TaCo2Al (#123) by DFT (PBE) -> N(E) within ~0.2 eV of EF 0.709 states/eV per atom, mean carrier speed at the Fermi energy 3.773 10⁵ m/s